monoclinic gallium sesquioxide, magnesium–magnesium defect pair (Mg_Ga–Mg_Ga), charge 0, spin 1, on the Ga site with 4 O at a mean 1.84 Å and the Ga site with 6 O at a mean 2.00 Å, about C1 symmetry, nucleus: Ga with 4 O at 1.81 to 1.90 Å, 4.82 Å from the atom with the most spin by r2SCAN on HSE06 geometries -> ⁶⁹Ga nuclear quadrupole coupling eQV_zz/h 26.3 MHz, Voronoi atomic spin population ρ -0.006 electrons
Ru(0001) surface with a monolayer of hydrogen adsorbed at fcc hollow sites, C atom (in C8H22N2Si; bonded to 3 C and N; C-C 1.52 to 1.53 Å, C-N 1.54 Å) of reacted SiH2(NHtBu)2 (turned into C8H23N2Si (with H from the slab, on Ru)), adsorbed at a surface density of 0.63 × 10¹⁴ per cm² by RPBE ΔSCF on r2SCAN+rVV10 geometries (remark: not checked against measurements; other products may be lower; the hole is probably overscreened in this small cell; a charge-transfer final state, so the main line may lie higher) -> core-level C 1s binding-energy shift (relative to C bonded to N and 3 C in gaseous SiH2(NHtBu)2, after adding the adsorbate-free surface's work function) 0.74 eV
polar orthorhombic (Pca21) HfO2 with Tb on 6.25% of the cation sites and compensating vacancies on 1.56% of the O sites, stress-free, Hf30Tb2O63 SQS supercell, one configuration by GGA-PBEsol -> tr(ε^S)/3 (static, relative) 22.5, static dielectric constant along the long a axis at fixed strain 19.9, static relative permittivity εr along the b axis at constant strain 24.3, static k value along the polar c axis at fixed strain 23.2
SiO2 on (111) silicon, O atom (bonded to 2 Si at 1.64 to 1.66 Å with an angle of 137°; 1.7 Å from the defect's centre; 1.9 Å into the amorphous SiO2 from the interface) at a Si dangling bond (backed by two O and one Si) (charge 0; spin moment 1 μB; 1.4 Å into the amorphous SiO2 from the interface) in a stack by r2SCAN ΔSCF on HSE06 geometries (remark: atoms' shifts narrowly missed their lab check; one small model of the interface; the mean of any spin-split line) -> change in the same atom's O 1s binding energy on introducing the defect -0.16 eV
gas-phase ion-pair formation e⁻ + BH(iPr)2 → BH(iPr)⁺ (rearranged) + iPr⁻ + e⁻ by CCSD(T)//ωB97X-D3(BJ) (remark: not checked against measurements) -> thermodynamic threshold (T = 0 K) 11.07 eV
a-Ga-Zn-O (cation ratio Ga:Zn = 1:2), O atom (bonded to 1 Ga and 3 Zn; 3.42 Å from the defect) at an O vacancy (charge 0; the missing O was bonded to 1 Ga and 2 Zn; nearest metals Ga at 1.5 Å, Zn at 1.5 Å, Zn at 2.1 Å, Ga at 3.2 Å and Zn at 3.4 Å) by LAK on r2SCAN geometries (remark: such values missed their lab check; a learned potential made the glass) -> ¹⁷O quadrupole coupling constant (C_Q) 1.40 MHz
cubic indium monophosphide (space group F-43m, #216), silicon–vacancy defect pair (Si_In–V_P), charge +1, spin 1/2, about Cs symmetry, nucleus: P with 1 Si at 2.28 Å and 3 In at 2.61 to 2.62 Å, 2.28 Å from the atom with the most spin, mean of 3 alike by PBEsol on HSE06 geometries -> Voronoi atomic spin population ρ 0.058 electrons
bare Au(111), reaction Ti(NMe2)4 → Ti(NMe2)3* + NMe2* (dissociative adsorption), 1.16 nm² cell by r2SCAN+rVV10 (remark: not checked against measurements) -> adsorption energy of the reactant before it reacts (negative values mean binding) -1.53 eV, reaction energy relative to the separated reactants -0.90 eV, energy of the product at the best site found, relative to the separated reactants -1.08 eV